1. CuAgTa (space group No. 129): DFT (PBEsol) E_f 0.06 eV per atom
2. NbSi₄C₅ (space group No. 160): DFT (r2SCAN) E_f -0.16 eV per atom
3. SbGa₂NAs₂ (space group No. 44): DFT (PBEsol) E_f 0.09 eV per atom
4. GeBi₂Sb₂S₇ (space group No. 156): rev-vdW-DF2 E_f -0.40 eV per atom
5. RuFeN₄ (space group No. 18): DFT (PBEsol) E_f 0.10 eV per atom
6. WBaN₃ (space group No. 12): DFT (PBEsol) E_f -0.76 eV per atom
7. Co4InNi (space group P-6m2): r²SCAN+rVV10 E_f 0.29 eV per atom
8. Ge4Sn4S2Te5Se (space group P2/m): DFT (r2SCAN) E_f -0.14 eV per atom